Simulation summary

clean Si(100)-p(2×2) surface with asymmetric dimers, Cl atom (bonded to Si of the surface) of reacted SiCl2 (split into ClSi (on Si) and Cl (on Si)), at a coverage of 0.85/nm²
functional: r²SCAN ΔSCF on r²SCAN+rVV10 geometries
remark: not checked against measurements; other products may be lower
ΔEB(Cl 2p3/2) relative to Si-bonded Cl in SiCl₂ gas: -2.11 eV
initial-state contribution to the Cl 2p3/2 core-level shift relative to Cl bonded to Si in gas-phase SiCl₂: -0.17 eV
electronic relaxation part of the chlorine 2p3/2 XPS shift, referenced to Cl attached to Si in SiCl₂ vapour: -1.94 eV